{"formula": "cubic perovskite KNbO3", "case": "+0.5% uniaxial strain parallel to [001]", "xc": "HISS", "calculated VBM–CBM gap [eV]": 3.5}
{"formula": "Ge2SeTe", "case": "2D sheet, +0.75% in-plane biaxial strain", "xc": "HSE", "calculated VBM–CBM gap [eV]": 1.4}
{"formula": "Co3NiPd4", "sg": "Pmm2, no. 25", "case": "uniaxial strain ∥ [010]: +1%, transverse dimensions constant", "xc": "HSE", "calculated VBM–CBM gap [eV]": 0.0}
{"formula": "CmS2", "sg": "P21/m, no. 11", "xc": "HSE", "calculated VBM–CBM gap [eV]": 0.0}